DFT results

Compound	Symmetry	Functional	Theoretical density [g/cm³]	Energy relative to the most stable decomposition products [meV/atom]	Cohesive energy [eV/atom]	DOS(E_F) [per eV per atom]
cubic WTc2Si	Fm-3m, #225	DFT (r2SCAN)	12.11	1	6.61	0.28